Simulation summary

Within PBE+D3, La2O2Te in I4/mmm is found to have a calculated minimum direct band gap of 2.17 eV.